With DFT (PBEsol), we obtain for Zr5Al4 (P63/mcm) (DFT-r2SCAN optimised crystal structure) a ρ₀λ product along a (constant mean free path approximation) of 28.7 ×10⁻¹⁶ Ω m², a (ρ₀λ)_c, constant mean free path of 11.3 ×10⁻¹⁶ Ω m² and a resistivity-mean free path product ρλ in the constant-λ approximation (from the orientationally averaged conductivity) of 19.0 ×10⁻¹⁶ Ω m².
With ωB97M-V//ωB97X-D3(BJ), we obtain for the gas-phase dissociation Si(nPr)(OMe)⁺ → Si(nPr)⁺ + OCH3 (remark: not checked against measurements) a fragmentation energy at 0 K of 3.50 eV.
With ωB97M-V//r2SCAN+rVV10, we obtain for the reaction Hf(C2H5)2* + F* + Zn(C2H5)2(g) → Hf(C2H5)3* + ZnF(C2H5)(g) at a top Hf atom (originally bonded to 5 F and 1 O) on am-HfO2 with 6.7 F per nm² of surface (1.19 nm² supercell) (remark: not checked against measurements; a state may be metastable; one patch of a glass that a learned potential made; the surface is metastable, as it has a lower form) an energy of reaction for ligand uptake of 1.51 eV.
With PBEsol at r2SCAN's lattice, we obtain for C on O's site next to interstitial H in beta-Ga2O3 (C2/m) (charge +1, at a 3-fold site of O, C1 symmetry, local vibrational mode: the 2nd highest of 4, a bend or wag of H across its bond to O) a harmonic mode frequency ω (80-site supercell, Brillouin zone sampled at one point) of 1367 cm^-1.
With ωB97M-V//ωB97X-D3(BJ), we obtain for gaseous Sb(SiH3) (name: (silyl)antimony) a Sb 5p weight in the hole orbital created by vertical ionization of 94 %, a H 1s weight in the hole orbital created by vertical ionization of 4 % and an RMS radius of the vertically ionized orbital of 1.7 angstrom.
Calculations on atomic H on NH-precovered Ru(0001) (5.9 NH/nm²) (supercell area of 1.02 nm²) with rev-vdW-DF2 yield a sum of net atomic Bader charges over the adsorbate of -0.26 e, a work function shift upon adsorption of 0.03 eV and a highest unscaled harmonic adsorbate frequency ω_max of 1177 cm^-1.
With DFT-LDA, we obtain for hexagonal wurtzite AlN (film orientation (0001), biaxial strain 0%, switching path: uniform, via layered hexagonal) (remark: the same calculation in r2SCAN+rVV10 missed its lab check; real films switch at far lower fields) an intrinsic switching field from the maximum slope of the energy path, forward of 38.0 MV/cm and an intrinsic coercive field for backward switching, from the steepest slope of the energy path of 38.2 MV/cm.
Calculations on an O vacancy holding one H (charge 0; as H on metal; the missing O was bonded to 1 In and 2 Ga; nearest metals In at 1.7 Å, Ga at 1.8 Å, In at 2.7 Å, Ga at 2.8 Å and Ga at 3.3 Å) in a-InGaZnO (In:Ga:Zn = 1:2:1) with HSE06 on r2SCAN geometries (remark: not checked against measurements; a learned potential made the glass; it may ionize in a larger cell; this form is never the stable one in HSE06) yield a standard deviation of the full EPR spectrum due to In, Ga and H hyperfine splittings of 249.4 mT, a standard deviation of the full EPR spectrum due to In, Ga and H hyperfine splittings excluding the largest-contributing nucleus of 42.2 mT and a participation ratio (PR) of the spin density as a fraction of a roughly 170-atom cell of 0.050.
With transition-state theory on r2SCAN+rVV10, we obtain for the reaction O-H* + Hf(MeCp)2Me2 → O-Hf(MeCp)Me2* + MeCpH (Hf(MeCp)2Me2 = dimethylbis(methylcyclopentadienyl)hafnium) on methylated amorphous SiO2 (a model of SiOCH), with 2.8 Si-CH3 and 1.4 OH per nm² (1.45 nm² cell, gas at 10 Pa) (remark: this method missed its lab check on sticking probabilities; one patch of a glass that a learned potential made; the slab may have a lower form; with estimated vibrations) a log10 of the prefactor of the reaction from the adsorbed state in s⁻¹ at 250 °C of 11.2 and a base-10 logarithm of the unimolecular rate constant from the adsorbed state in s⁻¹ at 250 °C of -0.4.
With LAK with a full core hole on r2SCAN geometries, we obtain for an O atom (neighbours Zn at 1.92 Å (which has 4 O), In at 2.15 Å (5 O), In at 2.25 Å (6 O), In at 2.33 Å (6 O)) in amorphous In-Ga-Zn oxide (In:Ga:Zn = 5:1:6) (defect-free, quenched sample 4, 1 eV broadening, energy scale calibrated to ZnO's measured peak) (remark: not checked against measurements; a learned potential made the glass) an O K-edge σ_abs at peak 1 of 3 of 1.09 Mb, an O K-edge absorption cross section at the 2nd of 3 peaks of 0.83 Mb and a σ_abs at the 3rd of 3 O K-edge peaks of 0.36 Mb.
Calculations on a Zn atom (bonded to 4 O; 1.79 Å from the defect) at an O vacancy (charge +2; the missing O was bonded to 1 In, 1 Ga and 2 Zn; nearest metals Zn at 1.8 Å, In at 2.3 Å, Zn at 2.5 Å, Zn at 3.0 Å and Ga at 3.1 Å) in a-InGaZnO (In:Ga:Zn = 1:1:2) with r2SCAN meta-GGA (remark: such values missed their lab check; a learned potential made the glass; includes a lasting rearrangement of the glass) yield an electric quadrupole interaction constant C_Q(⁶⁷Zn) of 36.0 MHz and an asymmetry parameter of the nuclear quadrupole interaction of 0.63.
With r2SCAN with half a core hole, we obtain for an O atom (neighbours In at 2.13 Å (which has 5 O), In at 2.20 Å (6 O), In at 2.22 Å (5 O), In at 2.52 Å (6 O); 2.34 Å from the defect) at an O vacancy (charge +2; the missing O was bonded to 3 In and 1 Zn; nearest metals In at 2.1 Å, Zn at 2.1 Å, In at 2.3 Å, In at 2.7 Å and In at 3.3 Å) in a-InGaZnO (In:Ga:Zn = 2:1:2) (spectrum broadened by 1 eV, photon energies calibrated using the experimental ZnO peak) (remark: such values missed their lab check; a learned potential made the glass) a rising-edge energy at 0.25 Mb in the O K-edge absorption spectrum of 530.70 eV, a center of gravity of the O K-edge absorption from 528 to 548 eV of 538.21 eV, an energy of the 1st of 4 peaks in the oxygen K-edge X-ray absorption spectrum of 532.7 eV, an O K-edge XAS peak position (peak 2 of 4) of 535.5 eV, an oxygen K-edge NEXAFS peak position (3rd peak out of 4) of 538.5 eV and an O K-edge NEXAFS peak position (4th of 4) of 542.6 eV.